Task: estimate the r2SCAN result for La4Y5 (I4/mmm).
Answer: La local moment -0.07 Bohr magnetons

Q: What does r2SCAN+U give for Rb3PuCl6 (P21/c)?
A: The Pu local moment is 4.72 Bohr magnetons.

Q: What does r2SCAN give for GdUIr2 (P21/m)?
A: The Gd local moment is 7.09 Bohr magnetons and the U local moment is 1.64 Bohr magnetons.

Q: What does r2SCAN+rVV10 give for elpasolite Cs2LiGdBr6?
A: The Gd local moment is 6.96 Bohr magnetons.

Task: estimate the r2SCAN+rVV10 result for Cs2AgMnSe4 (Fddd).
Answer: Ag local moment -0.06 Bohr magnetons, Mn local moment 2.52 Bohr magnetons and Se local moment -0.10 Bohr magnetons

Q: What does r2SCAN give for Y12Fe6Sb (Im-3)?
A: The Y local moment is -0.14 Bohr magnetons and the Fe local moment is 2.22 Bohr magnetons.

Q: What does r2SCAN give for Sr2MnNi3Ge4 (P-4m2)?
A: The Mn local moment is 3.62 Bohr magnetons.

Q: What does r2SCAN+U give for RbTl2UCl6 (R3)?
A: The U local moment is 2.72 Bohr magnetons.

Task: estimate the r2SCAN result for Ba2SrSbO6 (Fm-3m).
Answer: O local moment 0.16 Bohr magnetons

Task: estimate the r2SCAN result for HfTiMn (Imma).
Answer: Hf local moment -0.62 Bohr magnetons, Ti local moment -0.76 Bohr magnetons and Mn local moment 3.13 Bohr magnetons

Q: What does r2SCAN+U give for Cu3Ni4ZrO12 (Im-3)?
A: The Cu local moment is 0.11 Bohr magnetons, the Ni local moment is 1.22 Bohr magnetons and the O local moment is -0.03 Bohr magnetons.

Task: estimate the r2SCAN+rVV10 result for La3CSb (P63/mmc).
Answer: La local moment 0.08 Bohr magnetons and C local moment -0.05 Bohr magnetons

Q: What does r2SCAN give for Nb2VCo3 (P63/mmc)?
A: The Nb local moment is 0.12 Bohr magnetons and the V local moment is -0.23 Bohr magnetons.

Q: What does r2SCAN+U give for BiCu3Ni4O12 (Im-3)?
A: The Ni local moment is 1.17 Bohr magnetons and the O local moment is -0.07 Bohr magnetons.

Q: What does r2SCAN give for TaCo2Pd (P4/mmm)?
A: The Ta local moment is -0.30 Bohr magnetons and the Co local moment is 0.78 Bohr magnetons.

Q: What does r2SCAN give for La4Ce3YN8 (R-3m)?
A: The Ce local moment is 0.44 Bohr magnetons.

Q: What does r2SCAN give for Y2Ni15Cu2 (R-3m)?
A: The Y local moment is -0.08 Bohr magnetons.

Q: What does r2SCAN+rVV10 give for C14H20CoN8O8 (P-1)?
A: The Co local moment is 2.54 Bohr magnetons.

Task: estimate the r2SCAN result for Fe5IrSi2 (P-4m2).
Answer: Ir local moment 0.18 Bohr magnetons and Si local moment -0.07 Bohr magnetons

Task: estimate the r2SCAN result for Ti3VAl2 (Cmmm).
Answer: V local moment 1.23 Bohr magnetons

Task: estimate the r2SCAN result for Rb3Ca2RhO6 (C2/m).
Answer: Rh local moment 0.98 Bohr magnetons

Q: What does r2SCAN give for KNaCuF6 (P312)?
A: The Cu local moment is 0.53 Bohr magnetons.

Task: estimate the r2SCAN result for SrPuNi2P2 (P-3m1).
Answer: Pu local moment 4.65 Bohr magnetons, Ni local moment -0.16 Bohr magnetons and P local moment -0.05 Bohr magnetons

Q: What does r2SCAN give for GdCuZn2 (Cmcm)?
A: The Gd local moment is 7.13 Bohr magnetons.